formula  symmetry  system  theory  remark  result
SbTlF₆  #148  -  PBEsol  -  elastic constant C11 5.63 GPa; elastic constant C12 0.97 GPa; elastic constant C13 3.23 GPa; elastic constant C33 8.15 GPa; elastic constant C44 5.26 GPa
YTaPb  #129  -  PET-MAD-S 1.6 (machine-learned potential)  -  elastic constant C11 95.66 GPa; elastic constant C12 107.2 GPa; elastic constant C13 41.51 GPa; elastic constant C33 163.4 GPa; elastic constant C44 37.80 GPa
Y₆In₃O₂  #139  -  SevenNet-l3i5 (machine-learned potential)  -  elastic constant C11 121.3 GPa; elastic constant C12 77.24 GPa; elastic constant C13 47.20 GPa; elastic constant C33 101.0 GPa; elastic constant C44 -6.64 GPa
TaCoAgAl  #216  -  MACE-MPA-0 (machine-learned potential)  -  elastic constant C11 170.5 GPa; elastic constant C12 182.9 GPa; elastic constant C44 41.92 GPa
ordered Zr₀.₇₅Ti₀.₂₅Se₂  #215  -  MACE-MPA-0 (machine-learned potential)  -  elastic constant C11 122.1 GPa; elastic constant C12 56.32 GPa; elastic constant C44 -49.72 GPa
NiW3  Fm-3m  -  PET-OMat-S (machine-learned potential)  -  elastic constant C11 234.3 GPa; elastic constant C12 251.2 GPa; elastic constant C44 138.9 GPa
Ca₂Zr₂N₅  #123  lattice fixed to that of Ba₂Zr₂N₅  MACE-MPA-0 (machine-learned potential)  -  elastic constant C11 58.68 GPa; elastic constant C12 46.03 GPa; elastic constant C13 12.87 GPa; elastic constant C33 48.40 GPa; elastic constant C44 -13.84 GPa
Rb₂LiCrI₆  #164  -  MACE-MPA-0 (machine-learned potential)  -  elastic constant C11 16.69 GPa; elastic constant C12 6.09 GPa; elastic constant C13 0.69 GPa; elastic constant C33 14.28 GPa; elastic constant C44 0.21 GPa
RhAgPtAl₅  #156  -  MACE-MPA-0 (machine-learned potential)  -  elastic constant C11 135.9 GPa; elastic constant C12 153.5 GPa; elastic constant C13 62.78 GPa; elastic constant C33 190.9 GPa; elastic constant C44 -89.51 GPa
FeAu₅Ag₂  #139  -  SevenNet-0 (machine-learned potential)  -  elastic constant C11 109.6 GPa; elastic constant C12 113.2 GPa; elastic constant C13 111.6 GPa; elastic constant C33 142.2 GPa; elastic constant C44 -12.57 GPa
K₃AuS₂  #155  -  r2SCAN  doubtful: the cell is unstable against strain in DFT  elastic constant C11 20.16 GPa; elastic constant C12 17.62 GPa; elastic constant C13 12.93 GPa; elastic constant C33 25.03 GPa; elastic constant C44 -4.94 GPa
Au₅Zn₄Sn  #123  -  PET-OMat-S (machine-learned potential)  -  elastic constant C11 98.78 GPa; elastic constant C12 92.79 GPa; elastic constant C13 91.94 GPa; elastic constant C33 96.97 GPa; elastic constant C44 -2.83 GPa
Ca₂SnO₄  #139  at 16 GPa  HSE06  doubtful: two programs disagree under PBEsol  elastic constant C11 378.4 GPa; Poisson's ratio (Hill average) 0.305; longitudinal speed of sound in a polycrystal 8.051 km/s
NbAg₇  #225  -  HISS  doubtful: the cells may be in different spin or electronic states, so their differences needn't come from the stated change  elastic constant C11 111.0 GPa; elastic constant C12 95.42 GPa; elastic constant C44 -11.99 GPa
TaFe6Al  P4/mmm  -  PET-OMat-S (machine-learned potential)  -  elastic constant C11 150.8 GPa; elastic constant C12 198.7 GPa; elastic constant C13 124.0 GPa; elastic constant C33 177.4 GPa; elastic constant C44 64.91 GPa
LaCdPTe  #166  -  SevenNet-0 (machine-learned potential)  -  elastic constant C11 41.73 GPa; elastic constant C12 11.97 GPa; elastic constant C13 0.01 GPa; elastic constant C33 0.02 GPa; elastic constant C44 0.00 GPa
In₂Au₂Sn  #156  -  PET-MAD-S 1.6 (machine-learned potential)  -  elastic constant C11 77.46 GPa; elastic constant C12 67.12 GPa; elastic constant C13 47.31 GPa; elastic constant C33 67.77 GPa; elastic constant C44 9.78 GPa
bcc Ti  -  -  vdW-DF2  doubtful: the cell is unstable against strain in DFT  elastic constant C11 90.38 GPa; elastic constant C12 108.7 GPa; elastic constant C44 36.00 GPa
W2CoPd4Cu  P4/mmm  -  EAM (force field)  -  elastic constant C11 171.0 GPa; elastic constant C12 206.2 GPa; elastic constant C13 177.3 GPa; elastic constant C33 259.3 GPa; elastic constant C44 71.09 GPa
BaCaNH  #186  -  PBEsol  doubtful: the cell is unstable against strain in DFT  elastic constant C11 66.35 GPa; elastic constant C12 73.76 GPa; elastic constant C13 22.86 GPa; elastic constant C33 80.64 GPa; elastic constant C44 26.67 GPa
IrAg  #221  -  PBEsol  doubtful: the cell is unstable against strain in DFT  elastic constant C11 183.1 GPa; elastic constant C12 246.4 GPa; elastic constant C44 141.4 GPa
CaCu₂Te₂  #164  -  PBEsol  doubtful: the cell is unstable against strain in DFT  elastic constant C11 88.97 GPa; elastic constant C12 49.99 GPa; elastic constant C13 39.96 GPa; elastic constant C33 90.08 GPa; elastic constant C44 -65.10 GPa
Au  #139  -  EAM (force field)  doubtful: it relaxed to a cell whose proportions differ from the given one's by over 8%  elastic constant C11 151.8 GPa; elastic constant C12 167.5 GPa; elastic constant C13 151.0 GPa; elastic constant C33 167.7 GPa; elastic constant C44 43.05 GPa
Ag4AlSnSb2  P-4m2  -  PET-MAD-S 1.6 (machine-learned potential)  -  elastic constant C11 72.46 GPa; elastic constant C12 58.68 GPa; elastic constant C13 47.92 GPa; elastic constant C33 55.44 GPa; elastic constant C44 -21.27 GPa